DFT results

Calculations on BaSc(AsO$_{4}$)$_{2}$ (C2/m, no. 12) with DFT-HSE06 yield a maximum absolute local magnetic moment on O (atomic-sphere integration) of 0.37 μB.
With DFT-HSE06, we obtain for SrGa2P2 (P63/mmc) a computed band-gap energy of 0.65 eV.
Calculations on Ni$_{9}$Si$_{4}$B$_{2}$ (I-42m, no. 121) with DFT-r2SCAN yield an imaginary dielectric function ε$_{2}$ (interband only) at 3 eV of 12 and an imaginary dielectric function ε$_{2}$ (interband only) at 5 eV of 9.5.
Calculations on V4GeC2 (Cmcm) with DFT-r2SCAN yield a mean V Bader volume of 9.3 Å³, a mean Ge Bader volume of 18.6 Å³ and a mean C Bader volume of 11.1 Å³.
With DFT-r2SCAN, we obtain for NaLiPuO$_{3}$ (P2$_{1}$/m, no. 11) a magnitude of the spin contribution to the plutonium magnetic moment in the presence of SOC of 3.29 μB and a net spin magnetisation including spin-orbit coupling of 3.86 μB per formula unit.
Calculations on BaMnFeF$_{7}$ (P2$_{1}$/c, no. 14) with r2SCAN+U yield a F 2p orbital occupancy per atom of 5.7 and a barycentre of the filled part of the F 2p band referenced to the valence band edge E$_{v}$ of -4.32 eV.
Calculations on V$_{2}$Si (Pnma, no. 62) with DFT-r2SCAN yield an atomic volume of 12.9 Å³ per atom.
Calculations on Fr$_{2}$SnP$_{2}$ (Ibam, no. 72) with r2SCAN+rVV10 yield a NN Sn–P separation of 2.55 Å and a NN Fr–P separation of 3.73 Å.
With DFT-r2SCAN, we obtain for Ra$_{2}$AmNbO$_{6}$ (Fm-3m, no. 225) a magnetic moment per atom of 0.60 μB per atom.
Calculations on ternary skutterudite Rh$_{2}$Ge$_{3}$S$_{3}$ with DFT-r2SCAN yield a Rh 4d orbital occupancy per atom of 8.2, a barycentre of the filled part of the Rh 4d band referenced to the valence band edge E$_{v}$ of -3.24 eV, a Ge 4s orbital occupancy per atom of 1.5, a barycentre of the filled part of the Ge 4s band referenced to the valence band edge E$_{v}$ of -8.66 eV, a Ge 4p orbital occupancy per atom of 2.3 and a S 3p orbital occupancy per atom of 4.4.
Calculations on Na$_{6}$AtBr$_{5}$ (C2/m, no. 12) with r2SCAN+rVV10 shifted to the HSE06 gap yield a zero-frequency electronic refractive index of 1.75, a high-frequency dielectric constant ε$_{∞}$ of 3.06, a refractive index n (λ = 589 nm) of 1.78, a long-wavelength Δn of 0.000, a birefringence Δn at 589 nm of 0.000 and an Abbe number of 30.
Calculations on Sc3Zn8Al (R3m) with DFT-r2SCAN yield a plasma energy of 3.61 eV, an rms band velocity at the Fermi level of 3.91 ×10⁵ m/s, an interconnect figure of merit ρλ of 16.1 ×10⁻¹⁶ Ω m², a min. plasma freq. of 2.71 eV, a maximum plasma energy ħω_p of 3.99 eV and a resistivity × MFP along the best axis of 13.4 ×10⁻¹⁶ Ω m².
With DFT-r2SCAN, we obtain for KPrF$_{4}$ (Pnma, no. 62) a ΔE(VB1–VB2) of 0.00 eV.
With r2SCAN+rVV10, we obtain for Fr2CaBr2Cl2 (I4/mmm) a modulus of the chlorine nuclear quadrupole coupling e²Qq/h of 6.97 MHz and a highest NQR transition frequency for Cl of 3.50 MHz.
Calculations on RaU(PO$_{4}$)$_{2}$ (C2/c, no. 15) with r2SCAN+U shifted to the HSE06 gap yield a zero-frequency electronic refractive index of 1.78, a high-frequency dielectric constant ε$_{∞}$ of 3.16, a refractive index n (λ = 589 nm) of 1.80, a long-wavelength Δn of 0.034, a birefringence Δn at 589 nm of 0.038 and an Abbe number of 52.
Calculations on MgNi3In2 (P6/mmm) with DFT-r2SCAN yield a volume-normalized absorption cross section of a small nanosphere in water (400–700 nm) of 23 μm²/μm³ and a volume-normalized absorption cross section of a small nanosphere in water (700–1350 nm) of 5.1 μm²/μm³.